crystal; space group; case; functional; remark; result
U2Fe2Sn; P4/mbm; (100) surface plane, 7.2 Å film; PBEsol; doubtful: differences from other cells or methods may come from unequal k-meshes, smearings or other settings; highest spin moment of any atom 1.201 μB
Y5Sc3Sb8; R-3m; neutral scandium antisite on the yttrium site (site 1 of 3), 32-atom cell; r2SCAN; -; "average outward displacement of the defect's nearest neighbors -0.078 Å; largest atomic shift in the host crystal 0.079 Å"